Task: estimate the r2SCAN on HSE06 geometries result for Hf on Al's site next to Si on Al's site in wurtzite AlN (space group P63mc) (charge -1, spin 1/2, about Cs symmetry, nucleus: N with 3 Al at 1.86 to 1.89 Å and 1 Hf at 2.11 Å, 2.11 Å from the atom with the most spin, mean of 2 alike) (remark: in a test radical the isotropic part was over 25% off the all-electron value).
Answer: isotropic ¹⁴N hyperfine coupling a 3.92 MHz and axial ¹⁴N hyperfine coupling b (A∥ = a + 2b) 1.43 MHz